First-principles data

crystal & space group & system & theory & remark & result & lab value \\
\hline
Cu$_{2}$CdGeSe$_{3}$Te & Cm & - & PET-OMat-S (machine-learned potential) & - & lowest optical phonon frequency at Γ (imaginary shown as negative) 41.85 cm⁻¹ & - \\
WGe2 & I4/mmm & -1% uniaxial strain along [110] & PET-MAD-S 1.6 (machine-learned potential) & - & lowest optical phonon frequency at Γ (imaginary shown as negative) 166.7 cm⁻¹ & - \\
Pb$_{2}$CdI$_{6}$ & P-31m & (0001) in-plane biaxial strain of -0.75% & HSE06+D3 & - & lowest optical phonon frequency at Γ (imaginary shown as negative) 16.04 cm⁻¹ & - \\
ordered Cd$_{0.875}$Hg$_{0.125}$Se & P3m1 & - & GGA-PBEsol & - & lowest optical phonon frequency at Γ (imaginary shown as negative) 15.29 cm⁻¹; directionally averaged lattice thermal conductivity κ$_{L}$ at 300 K 2.731 W/(m K); κ$_{lat}$ ⊥ c at 300 K 3.040 W/(m K); lattice contribution to the c-axis thermal conductivity at 300 K 2.112 W/(m K); κ$_{l}$,avg (300 K, no isotope scattering) 2.775 W/(m K) & - \\
TiV$_{2}$SiC$_{4}$ & P3m1 & - & GGA-PBEsol & - & lowest optical phonon frequency at Γ (imaginary shown as negative) 106.6 cm⁻¹ & - \\
SnGeSi & P3m1 & (0001) in-plane biaxial strain of +2% & SevenNet-l3i5 (machine-learned potential) & - & lowest optical phonon frequency at Γ (imaginary shown as negative) 49.69 cm⁻¹ & - \\
ordered Mg$_{0.2}$Cd$_{0.6}$Hg$_{0.2}$S & R3m & - & PET-OMat-S+D3(BJ) (machine-learned potential) & - & lowest optical phonon frequency at Γ (imaginary shown as negative) 22.56 cm⁻¹; directionally averaged lattice thermal conductivity κ$_{L}$ at 300 K 2.658 W/(m K); κ$_{lat}$ ⊥ c at 300 K 3.470 W/(m K); κ$_{l}$,avg (300 K, no isotope scattering) 2.721 W/(m K) & - \\
Be$_{2}$Zn$_{3}$S$_{2}$Se$_{3}$ & R3m & - & r²SCAN & - & lowest optical phonon frequency at Γ (imaginary shown as negative) 44.22 cm⁻¹ & - \\
monoclinic NO$_{2}$ & P2$_{1}$/c & 2 GPa & r2SCAN+D3(BJ) & - & lowest optical phonon frequency at Γ (imaginary shown as negative) 62.63 cm⁻¹ & - \\
Hg$_{7}$STe$_{6}$ & R-3m & - & SevenNet-0 (machine-learned potential) & - & lowest optical phonon frequency at Γ (imaginary shown as negative) -142.1 cm⁻¹ & - \\
MnCoPtNi & Pmmm & - & HSE & - & lowest optical phonon frequency at Γ (imaginary shown as negative) 146.9 cm⁻¹ & - \\
ordered Ba$_{0.5}$Sr$_{0.25}$Ca$_{0.25}$S & Cmmm & - & GGA-PBEsol & - & lowest optical phonon frequency at Γ (imaginary shown as negative) 71.84 cm⁻¹; average high-frequency dielectric constant 5.034; n$_{avg}$ (long-wavelength limit, mean over directions) 2.244 & - \\
AgSb$_{3}$O$_{6}$ & P2/m & - & HSE & - & lowest optical phonon frequency at Γ (imaginary shown as negative) -205.3 cm⁻¹ & - \\
CsK$_{2}$F$_{3}$ & P-3m1 & - & r²SCAN & - & lowest optical phonon frequency at Γ (imaginary shown as negative) 61.24 cm⁻¹; directionally averaged lattice thermal conductivity κ$_{L}$ at 300 K 1.535 W/(m K); κ$_{lat}$ ⊥ c at 300 K 1.704 W/(m K); lattice contribution to the c-axis thermal conductivity at 300 K 1.198 W/(m K); κ$_{l}$,avg (300 K, no isotope scattering) 1.537 W/(m K) & - \\
LaLuCu2O2Se2 & P4mm & -2.4% uniaxial strain along [100], other dimensions held & GGA-PBEsol & - & lowest optical phonon frequency at Γ (imaginary shown as negative) 59.58 cm⁻¹ & - \\
SrBeSbH & P3m1 & - & PET-OMAD-S (machine-learned potential) & - & lowest optical phonon frequency at Γ (imaginary shown as negative) 124.0 cm⁻¹ & - \\
CsRb$_{2}$Ir$_{3}$Te$_{6}$ & Cm & - & GGA-PBEsol & - & lowest optical phonon frequency at Γ (imaginary shown as negative) 52.25 cm⁻¹ & - \\
ordered Hf$_{0.25}$Zr$_{0.75}$Au$_{2}$ & Immm & - & r²SCAN & - & lowest optical phonon frequency at Γ (imaginary shown as negative) 40.06 cm⁻¹ & - \\
BaIrRhO6 & P312 & +1% uniaxial strain along [0001] & HSE & - & lowest optical phonon frequency at Γ (imaginary shown as negative) 77.02 cm⁻¹ & - \\
TiZrCrMo$_{3}$ & R3m & - & HSE & - & lowest optical phonon frequency at Γ (imaginary shown as negative) 171.6 cm⁻¹ & - \\
α-V2O5 & Pmmn & +3% biaxial strain in the (100) plane & r²SCAN & - & lowest optical phonon frequency at Γ (imaginary shown as negative) 69.85 cm⁻¹; average high-frequency dielectric constant 4.813; n$_{avg}$ (long-wavelength limit, mean over directions) 2.194 & unstrained V2O5 (Pmmn): electronic permittivity 4, refractive index 2.42 \\
monoclinic WO$_{3}$ & P2$_{1}$/c & uniaxially strained by -3% along [100] & B3LYP & doubtful & lowest optical phonon frequency at Γ (imaginary shown as negative) 23.46 cm⁻¹ & - \\
Ag$_{2}$HgSnSTe$_{3}$ & Cm & - & DFT-LDA & - & lowest optical phonon frequency at Γ (imaginary shown as negative) 23.89 cm⁻¹ & - \\
TiNbCr$_{4}$ & F-43m & - & HSE & - & lowest optical phonon frequency at Γ (imaginary shown as negative) 217.2 cm⁻¹ & - \\